Calculated properties

Task: estimate the ωB97M(2)//PBE0-D3(BJ) result for the gas-phase reaction Ta(OH)5 → Ta(OH)4 + OH (remark: not checked against measurements).
Answer: bond dissociation enthalpy, ΔH_298 475.1 kJ mol⁻¹

Task: estimate the ωB97M-V/SMD//B3LYP-D4 with no outer waters result for the [BiF(H₂O)₇]²⁺ complex in water (dodecahedral, S = 0).
Answer: E_HOMO -10.830 eV, LUMO energy (may be a diffuse state) 0.456 eV, gas-to-solution transfer energy (continuum solvent model) -945.9 kJ mol⁻¹ and electric dipole moment μ (centre-of-mass origin) 6.55 D

Task: estimate the PBE0-D3(BJ)//ωB97X-D3(BJ) result for electron-impact ion-pair formation from gas-phase MoF₅Cl giving MoF₅⁺ and Cl⁻ (remark: not checked against measurements).
Answer: thermochemical threshold at 0 K 8.58 eV

Q: What does r2SCAN+rVV10 give for one CH4 molecule in compacted amorphous SiO₂ (site of lowest insertion energy in one supercell, nearest atom of the unperturbed glass 2.68 Å from its center, tightest contact H–O 2.35 Å, thermal motion neglected) (remark: the glass is a bond-switching model)?
A: The 13th highest harmonic eigenfrequency of the guest with the glass immobilised is 220 cm⁻¹, the 14th highest harmonic eigenfrequency of the guest with the glass immobilised is 210 cm⁻¹ and the 15th highest harmonic eigenfrequency of the guest with the glass immobilised is 110 cm⁻¹.

Q: What does r²SCAN give for C (Fd-3m) (under a constant hydrostatic pressure of 8 GPa, in tension along [100], other stresses relaxed, stress and strain counted from the hydrostatic state)?
A: The enthalpy per atom at 30% tensile strain relative to zero strain is 1363.6 meV/atom, the enthalpy per atom at 32.5% tensile strain relative to zero strain is 1559.9 meV/atom, the enthalpy per atom at 35% tensile strain relative to zero strain is 1762.1 meV/atom, the enthalpy per atom at 37.5% tensile strain relative to zero strain is 1968.8 meV/atom, the enthalpy per atom at 40% tensile strain relative to zero strain is 2177.9 meV/atom and the enthalpy per atom at 42.5% tensile strain relative to zero strain is 2386.4 meV/atom.

Task: estimate the HSE result for a B dopant on a C site in β-carborundum (3C polytype, charge 0, spin 1/2, about C1 symmetry, nucleus: C with 4 Si at 1.88 to 1.91 Å, 3.04 Å from the atom with the most spin).
Answer: ¹³C hyperfine tensor eigenvalue with the smallest absolute value 5.39 MHz, A(¹³C) principal value (second largest in magnitude) 5.55 MHz, largest-magnitude principal component of the carbon-13 HFC tensor 23.1 MHz and core-polarization contribution to the ¹³C isotropic hyperfine coupling constant -6.46 MHz

Q: What does r²SCAN give for O at the coincidence interface of Ru(0001) with β-Si₃N₄(0001) (substituting at the most open Ru lattice site, areal density one solute per 1.58 nm², 25:3 cell matching, rotation angle 30°, Si₃N₄ in-plane strains of 2.6% and 2.6%) (remark: not checked against measurements; an idealized interface, with no sites tried inside the Si3N4; the solute relaxes over 1 Å off that site)?
A: The solute trapping energy relative to an interstitial site in bulk Ru, negative if trapped is -1.53 eV.

Q: What does PW6B95-D3(BJ)//ωB97X-D3(BJ) give for the gas-phase silylation reaction SiF₄ + SiH₄ → SiH₃SiF₃ + HF (remark: not checked against measurements)?
A: The ΔH‡ (298 K, singlet path, vs. separated reactants) is 282.4 kJ mol⁻¹.

Task: estimate the r2SCAN-D4//ωB97X-D3(BJ) result for the electron-attachment-induced cleavage of vapor-phase GeH₃F into neutral GeH₂F and the atomic hydrogen anion (remark: not checked against measurements).
Answer: thermochemical threshold at 0 K 2.77 eV

Q: What does HSE give for a Ni dopant on a Li site in ferroelectric lithium metaniobate (remark: less sure for a partly filled d or f shell; a charge may not be stable; the host's gap is unsure; this method missed its lab check)?
A: The charge-state transition level (+3/+2) referenced to the VBM is 1.30 eV, the charge-state transition level (+3/+2) under the CBM is 3.93 eV, the charge-state transition level (+2/+1) referenced to the VBM is 1.32 eV, the charge-state transition level (+2/+1) under the CBM is 3.91 eV, the charge-state transition level (+1/0) referenced to the VBM is 4.64 eV and the charge-state transition level (+1/0) under the CBM is 0.59 eV.

Task: estimate the rev-vdW-DF2 result for the reaction CH3C(CH)(CH3)NH2* → CH3C(C)(CH3)NH2* + H* on Mo(110) (remark: this method missed its lab check).
Answer: ETS − EIS, with the adsorbed reactant as initial state 0.41 eV

Q: What does r2SCAN molecular dynamics give for one impact of a neutral 5 eV H atom on (2×1)-reconstructed silicon (100) surface with one bromine atom bonded to each dimer atom (incident along the normal, aimed at a point 0.1 Å from the highest Si atom, on a line that passes 0.77 Å from Br 2.1 Å above the top and 0.10 Å from Si at the top, slab at 0 K, depths below the host's highest atom, negative above it) (remark: the total energy wasn't well conserved; one trajectory, not a mean)?
A: The projectile's kinetic energy 143.3 fs into the simulation is 1.60 eV.

Q: What does ωB97M-V//r2SCAN+rVV10 give for SiH3(NiPr2) adsorbed on hydroxylated rutile SnO2(110), with 4.7 terminal OH and 4.7 bridging OH per nm² (coverage 0.78 per nm², intact) (remark: not checked against measurements; depends on the slab's thickness; at best metastable, as a reacted form is lower in r2SCAN+rVV10)?
A: The E_slab+ads − E_slab − E_ads,free is -0.67 eV.

Q: What does PBEsol on r2SCAN geometries give for Y interstitial in a-Si₄O₅N₂ (total charge +3, EF halfway between the band edges, sample mean over cells with the metal at each cell's lowest-energy site) (remark: not checked against measurements; a learned potential made the glass)?
A: The E_sol (ref. bulk Y) is 0.82 eV and the solution energy (atomic Y reference) is -3.79 eV.

Q: What does r2SCAN-D4//ωB97X-D3(BJ) give for electron-impact ion-pair formation from gas-phase MgI(NH₂) giving Mg(NH₂)⁺ and I⁻ (remark: not checked against measurements)?
A: The thermochemical threshold at 0 K is 7.64 eV.

Q: What does scalar-relativistic LDA give for the O–Cl pair (neutral atoms, isolated) (lowest electronic state found, classical scattering, repulsive part of the potential, vs. center-of-mass energy) (remark: not checked against measurements)?
A: The σm at 100 eV is 1.98 Å², the σm at 300 eV is 1.19 Å², the σm at 1000 eV is 0.502 Å² and the σm at 3000 eV is 0.200 Å².